Q: What does TASK on r2SCAN geometries give for beryllium-doped InAlP2 (P-4m2) containing 3.4×10²⁰ cm⁻³ of substitutional Be_In (3.12% of that sublattice) (ordered alloy, periodically repeated neutral dopants, lattice constants fixed at the undoped r2SCAN values, no SOC) (remark: not checked against measurements)?
A: The p/NA is 1.

Q: What does TASK on r2SCAN geometries give for the P-4m2 phase of Si3Ge in which thallium substitutes for 12.5% of the germanium atoms (1.5×10²¹ dopants per cm³) (ordered alloy, periodically repeated neutral dopants, lattice constants fixed at the undoped r2SCAN values, no SOC) (remark: not checked against measurements)?
A: The p/NA is 1.

Q: What does DFT-r2SCAN give for InAlP2 (P-4m2) with C on 6.25% of the P sites (1.4×10²¹ cm⁻³) (ordered alloy, periodic array of neutral dopants, at the undoped r2SCAN lattice, no spin-orbit coupling) (remark: not checked against measurements)?
A: The p/NA is 1.

Q: What does LAK on r2SCAN+rVV10 geometries give for 2H-MoS2 (P63/mmc) with As on 1.56% of the S sites (5.8×10²⁰ cm⁻³) (bulk layered crystal, periodic array of neutral dopants, at the undoped r2SCAN+rVV10 lattice, no spin-orbit coupling) (remark: not checked against measurements)?
A: The p/NA is 1.

Task: estimate the LAK on r2SCAN geometries result for F-43m GaSb containing 5.5×10²⁰ cm⁻³ of Ca_Ga defects (3.12% of Ga sites) (periodic charge-neutral dopants, lattice of the undoped crystal from vdW-corrected r2SCAN (rVV10), site point group 3m, no spin-orbit coupling) (remark: not checked against measurements; another form is close in energy, and other methods may prefer it).
Answer: p/NA 1

Task: estimate the TASK on r2SCAN geometries result for GaAlAs2 (P-4m2) with Mg on 12.5% of the Al sites (1.4×10²¹ cm⁻³) (ordered alloy, periodic array of neutral dopants, at the undoped r2SCAN lattice, no spin-orbit coupling) (remark: not checked against measurements).
Answer: p/NA 1

Task: estimate the DFT-r2SCAN result for Ge (Fd-3m) with Be on 3.12% of the Ge sites (1.4×10²¹ cm⁻³) (periodic array of neutral dopants, at the undoped r2SCAN lattice, no spin-orbit coupling, conduction band edge taken at L) (remark: not checked against measurements).
Answer: p/NA 2

Q: What does r2SCAN on r2SCAN+rVV10 geometries give for Sb-substituted 2H-MoTe2 (P63/mmc, 2.08% of Te replaced, N_Sb = 5.4×10²⁰ cm⁻³) (layered bulk, periodic dopants (q = 0), undoped r2SCAN+rVV10 cell, w/o SOC) (remark: not checked against measurements)?
A: The p/NA is 1.

Task: estimate the LAK on r2SCAN+rVV10 geometries result for Zr-substituted 2H-WSe2 (P63/mmc, 4.17% of W replaced, N_Zr = 6.7×10²⁰ cm⁻³) (layered bulk, periodic dopants (q = 0), undoped r2SCAN+rVV10 cell, w/o SOC) (remark: not checked against measurements; one dopant per cell can't show mixed charge states).
Answer: p/NA 2